Computed values

* isolated slab with 5 metal-atom layers built from bulk P42/nmc ZrO2 in the (101) orientation, hkl for a 3.6 × 3.6 × 5.2 Å cell, adsorbate-free, in-plane cell optimized, areas quoted as cleaved: one-shot HSE06 on r2SCAN+rVV10 orbitals and geometries (remark: not checked against measurements; the k-mesh can miss a band edge) two-surface average ionization energy (IE) 8.18 eV, electron affinity referenced to the mean vacuum level of the two surfaces 2.63 eV, calculated bandgap energy (counting any surface states) 5.55 eV
* M-phase (P21/c) HfO2 (111) film with 5 layers of metal ions and vacuum on both sides, NH substituted for O on both faces, 4 per face per 49 Å² cell: r2SCAN+rVV10 (remark: the same calculation in HSE06 missed its lab check; sensitive to the arrangement of H; the k-mesh can miss a band edge) ionization energy from the bulk VBM averaged over both surfaces 5.66 eV
* unsupported 3-cation-layer (111) slab cleaved from ferroelectric o-Hf0.5Zr0.5O2 (Pca21), polar c axis, layer-by-layer Hf/Zr ordering, 4 adsorbed H2O per face per 45 Å² surface unit cell: r2SCAN+rVV10 (remark: the same calculation in HSE06 missed its lab check; some molecules are loosely bound and turn easily; sensitive to the arrangement of H; the k-mesh can miss a band edge) ionisation potential from the bulk valence band maximum at the positively polarised face 5.52 eV, ionization energy from the bulk VBM at the negative polar surface 7.90 eV
* substrate-free TiO2 film (tetragonal rutile, P42/mnm) with (100) orientation and 6 layers of cations, 2 by 2 cell, each surface having taken up 3 HF for every 54 Å²: one-shot HSE06 on r2SCAN+rVV10 orbitals and geometries (remark: this method missed its lab check; sensitive to the arrangement of H; the k-mesh can miss a band edge) ionization energy from the bulk VBM averaged over both surfaces 8.32 eV
* free-standing (01-11) film of 2 cation layers cut from hexagonal (P-3m1) La2O3, Miller indices referred to a 3.9 × 3.9 × 6.1 Å cell, clean surface: one-shot HSE06 on r2SCAN+rVV10 orbitals and geometries (remark: not checked against measurements; the k-mesh can miss a band edge) two-surface average ionization energy (IE) 5.70 eV, electron affinity referenced to the mean vacuum level of the two surfaces 1.21 eV, calculated bandgap energy (counting any surface states) 4.50 eV
* unsupported (001) nanosheet of 6 cation layers taken from the Pbcn polymorph of GeO2 (isostructural with α-PbO2), Miller indices referred to a 4.3 × 5.3 × 4.8 Å cell, clean surface: one-shot HSE06 on r2SCAN+rVV10 orbitals and geometries (remark: not checked against measurements; the k-mesh can miss a band edge) two-surface average ionization energy (IE) 8.80 eV, electron affinity referenced to the mean vacuum level of the two surfaces 4.78 eV, calculated bandgap energy (counting any surface states) 4.02 eV
* (10-10)-cut slab of B4 (wurtzite, P63mc) ZnO with 6 cationic layers and vacuum on both sides, biaxial strain ε = +2%, bare surfaces: one-shot HSE06 on r2SCAN+rVV10 orbitals and geometries (remark: not checked against measurements; the k-mesh can miss a band edge) two-surface average ionization energy (IE) 7.01 eV, electron affinity referenced to the mean vacuum level of the two surfaces 4.51 eV, calculated bandgap energy (counting any surface states) 2.50 eV